We ran ωB97M-V/SMD//B3LYP-D4 on the aqueous AlF2(H2O)-NHAl(OH)2(H2O) + H3PO4 reaction (Al–N cleavage, AlN cluster model) (plus 3 explicit H2O, etchant conc. 1 M, route beginning with attachment of the incoming group to the metal) (remark: this method missed its lab check; no saddle was found, so a constrained structure stands in for it; includes the metal's uptake of water; the metal may hold too few waters; forms with a further bridge, which can be much lower, were left out) and found that its Gibbs free energy of TS2 (Al–N bond cleavage) relative to the separated reactants at 25 °C is 3.0 kJ mol⁻¹.